First-principles data

Compound	Space group	Case	Theory	Result
ordered Sn₀.₂Si₀.₈C	Cm	-	LDA	lattice parameter along the a axis 10.46 Å; lattice constant b 3.149 Å; cell parameter along the c axis 7.736 Å
hafnium germanate	Pmn2₁	vanadium substituting for hafnium, 1 in every 4 substituted	PBEsol	lattice parameter along the a axis 3.028 Å; lattice constant b 9.244 Å; cell parameter along the c axis 4.576 Å; ⟨dNN⟩ (dopant site, 6-fold coordination) 1.948 Å; per-atom volume change ΔV/V0 -3.012 %